First-principles data

rhombohedral CdSiF₆ (R3̄, No. 148), (101̄0) biaxial strain, ε = -1% / DD-PBE0 / calculated VBM–CBM gap 11.40 eV
chalcopyrite lithium selenoindate / HSE06 / calculated VBM–CBM gap 2.57 eV [measured: LiInSe2 (Pna21): band gap 2.86 eV]
MgCd3Te3Se (Pm) / optB88-vdW / calculated VBM–CBM gap 0.69 eV
CuSb2 (Pnnm) / revTPSS / calculated VBM–CBM gap 0.00 eV
Au2AgCd (P4/mmm) / WC / calculated VBM–CBM gap 0.00 eV
rhombohedral ordered In₀.₅GaAl₀.₅O₃ (R3̄, No. 148) / DD-RSH-CAM / calculated VBM–CBM gap 5.99 eV
rhombohedral ordered CdIn₀.₅Al₁.₅O₄ (R3̄m, No. 166), cell parameters taken from Zn₂InAl₃O₈ / PBEsol / calculated VBM–CBM gap 2.36 eV
monoclinic ordered InAs₀.₂₅P₀.₇₅ (Cm, No. 8), cell parameters taken from In₄SbP₃ / TASK / calculated VBM–CBM gap 1.09 eV
cubic GaAgRhIr (F4̄3m, No. 216), cell parameters taken from IrRhZnGa / HSE06 / calculated VBM–CBM gap 0.00 eV
zinc-blende CdS (F-43m) / WC / calculated VBM–CBM gap 0.93 eV [measured: band gap 2.42 eV (sphalerite, 298 K)]
SrAg2Ga (R-3m), -0.8% uniaxial strain along [1-100] / OFR2 / calculated VBM–CBM gap 0.00 eV
orthorhombic OsV₅ (Cmmm, No. 65) / HSE06 / calculated VBM–CBM gap 0.00 eV